Calculated properties

(110) monoclinic Ti4TaAl5 surface in P2/m, monoclinic, film 5.2 angstroms in thickness / r2SCAN / N(E) within ~0.2 eV of EF 1.170 states/eV per atom
(110) orthorhombic InGaAs2 surface in Amm2, orthorhombic, film 8.7 angstroms in thickness / PBEsol / N(E) within ~0.2 eV of EF 0.293 states/eV per atom
Mg2LaZn4 in I4/mmm / r2SCAN (remark: doubtful) / N(E) within ~0.2 eV of EF 0.373 states/eV per atom
(110) cubic Mg2NiAg surface in Fm-3m, cubic, film 8.9 angstroms in thickness / HSE06 / N(E) within ~0.2 eV of EF 0.341 states/eV per atom
(110) tetragonal ZrPd5In4 surface in P4/mmm, tetragonal, film 7.1 angstroms in thickness / PBEsol / N(E) within ~0.2 eV of EF 0.582 states/eV per atom
(110) tetragonal AgCu9 surface in P4/mmm, tetragonal, film 7.3 angstroms in thickness / r2SCAN+D3(BJ)-ATM / N(E) within ~0.2 eV of EF 0.329 states/eV per atom
Ba3Ga4Si2 in C2/m, (110) surface, 16.2 Å film / PBEsol / N(E) within ~0.2 eV of EF 0.530 states/eV per atom
tetragonal Nb8Rh in I4/mmm, tetragonal / LDA / N(E) within ~0.2 eV of EF 0.861 states/eV per atom